Computed values

Within r2SCAN+rVV10, Ca2IrSi (R3m) is found to have a bulk modulus of 40 GPa.
Within r2SCAN meta-GGA, SrIr2In2 (I4/mmm) is found to have a bulk modulus of 107 GPa.
Within r2SCAN meta-GGA, Mg3NiAg2In3 (P-62m) is found to have a bulk modulus of 72 GPa.
FeOTe (Pmma) was studied in r2SCAN+rVV10, where its bulk modulus equals 101 GPa.
Sr3TeSe2 (P-3m1) was studied in r2SCAN+rVV10, where its bulk modulus equals 43 GPa.
Y3Ge2Si2 (C2/m) was studied in r2SCAN meta-GGA, where its bulk modulus equals 86 GPa.
InAu2Sr3 (P4/mmm) was studied in r2SCAN meta-GGA, where its bulk modulus equals 39 GPa.
Zr2MgN3 (Pnma) was studied in r2SCAN meta-GGA, where its bulk modulus equals 230 GPa.
Within r2SCAN meta-GGA, IrMgSr2O6 (I4/m) is found to have a bulk modulus of 142 GPa.
Within r2SCAN meta-GGA, Ni2Si (Pnma) is found to have a bulk modulus of 215 GPa. When it is measured, the bulk modulus is 147 GPa (orthorhombic Pbnm, x-ray diffraction).
Within r2SCAN meta-GGA, IrCrZnO6 (P42nm) is found to have a bulk modulus of 206 GPa.
Al8Hf3Sc (R3m) was studied in r2SCAN meta-GGA, where its bulk modulus equals 120 GPa.